Computed values

* Ti3RuPd4 (space group P4/mmm), neutral O interstitial, 32-atom cell, from the pure elements: MACE-MPA-0 (machine-learned potential) (remark: doubtful) formation enthalpy -1.79 eV
* UNi2P2 (space group I4/mmm), neutral vacancy on the nickel sublattice (VNi), 25-atom cell, μ_i = μ_i(pure element): PET-OMat-S (machine-learned potential) formation enthalpy 0.81 eV
* MgCu9Sn2 (space group C2/m), neutral Cu vacancy (site 3 of 3), 36-atom cell, from the pure elements: DFT (r2SCAN) formation enthalpy 0.89 eV
* Sr2Mg2Sb3 (space group P-1), neutral vacancy on the magnesium sublattice (VMg) (site 2 of 2), 28-atom cell, μ_i = μ_i(pure element): DFT-PBEsol formation enthalpy 2.20 eV
* NaGeP (space group R3m), neutral P vacancy, 48-atom cell, from the pure elements: DFT-PBEsol formation enthalpy 2.15 eV
* ScPt5P (space group P4/mmm), neutral vacancy on the scandium sublattice (VSc), 28-atom cell, μ_i = μ_i(pure element): DFT (LDA) (remark: doubtful: it includes the strain energy of another functional's geometry) formation enthalpy 5.78 eV
* Ta5MoN6 (space group P31m), neutral vacancy on the tantalum sublattice (VTa) (6-fold site), 36-atom cell, μ_i = μ_i(pure element): BEEF-vdW (remark: doubtful: it includes the strain energy of another functional's geometry) formation enthalpy 1.36 eV
* BaPd2Bi3 (space group R-3m), neutral hydrogen interstitial (H_i), 24-atom cell, μ_i = μ_i(pure element): DFT (LDA) (remark: doubtful: it includes the strain energy of another functional's geometry) formation enthalpy 0.92 eV
* PdCuSn4 (space group Fmmm), neutral boron interstitial (B_i), 24-atom cell, μ_i = μ_i(pure element): DFT-PBEsol (remark: doubtful) formation enthalpy 2.29 eV
* ScHf2Pt2 (space group P4/mbm), neutral vacancy on the scandium sublattice (VSc), 30-atom cell, μ_i = μ_i(pure element): DFT (LDA) (remark: doubtful: it includes the strain energy of another functional's geometry) formation enthalpy 2.66 eV
* Pt3In8Ga (space group Pm-3m), neutral antisite indium on the platinum sublattice (InPt), 24-atom cell, μ_i = μ_i(pure element): rSCAN (remark: doubtful: it includes the strain energy of another functional's geometry) formation enthalpy 2.23 eV
* Ca2CoTeO6 (space group P21/c), neutral O vacancy (site 1 of 3), 40-atom cell, from the pure elements: DFT (r2SCAN) formation enthalpy 3.41 eV
* Pd9GaSn2 (space group I4mm), neutral vacancy on the tin sublattice (VSn) (site 2 of 2), 24-atom cell, μ_i = μ_i(pure element): DFT (r2SCAN) formation enthalpy 3.07 eV
* Hg4ZnSe2Te3 (space group Imm2), neutral vacancy on the tellurium sublattice (VTe) (site 1 of 3), 30-atom cell, μ_i = μ_i(pure element): MS0 (remark: doubtful: it includes the strain energy of another functional's geometry) formation enthalpy 1.98 eV
* Ag2Cu (space group P4/mmm), neutral helium interstitial (He_i), silver-rich, 24 atoms/cell: PET-OMat-S (machine-learned potential) formation enthalpy 1.75 eV
* Sc4InAl2N7 (space group Cm), neutral antisite indium on the aluminum sublattice (InAl) (site 2 of 2), 42-atom cell, μ_i = μ_i(pure element): r2SCAN-L (remark: doubtful: it includes the strain energy of another functional's geometry) formation enthalpy 2.98 eV
* Zr4CuC2 (space group Cmcm), neutral B interstitial, 28-atom cell, from the pure elements: PET-OMat-S (machine-learned potential) formation enthalpy 0.95 eV
* Zr2Nb5C3 (space group R-3m), neutral Zr vacancy, 40-atom cell, from the pure elements: DFT (r2SCAN) formation enthalpy 2.71 eV
* ScGaN2 (space group R-3m), neutral antisite gallium on the scandium sublattice (GaSc), 28-atom cell, μ_i = μ_i(pure element): DFT (r2SCAN) formation enthalpy 3.92 eV
* Sc4GeSe3 (space group I4/mmm), neutral nitrogen interstitial (N_i), 32-atom cell, μ_i = μ_i(pure element): DFT (r2SCAN) formation enthalpy -0.04 eV
* OsO2Cl2, neutral antisite chlorine on the osmium sublattice (ClOs) in a sheet, 20-atom cell, μ_i = μ_i(pure element): DFT (r2SCAN) (remark: doubtful) formation enthalpy 10.09 eV
* Ca2HfPt7P3 (space group I-4m2), neutral calcium interstitial (Ca_i), 26-atom cell, μ_i = μ_i(pure element): r2SCAN+SOC (remark: doubtful: it includes the strain energy of another functional's geometry) formation enthalpy 0.86 eV
* Ti8CO4 (space group P-4m2), neutral titanium interstitial (Ti_i), 26-atom cell, μ_i = μ_i(pure element): DFT (LDA) (remark: doubtful: it includes the strain energy of another functional's geometry) formation enthalpy 4.24 eV
* V5P3N (space group P6_3/mcm), neutral vacancy on the vanadium sublattice (v_V) (8-fold site), 36-atom cell, μ_i = μ_i(pure element): DFT (LDA) (remark: doubtful: it includes the strain energy of another functional's geometry) formation enthalpy 1.03 eV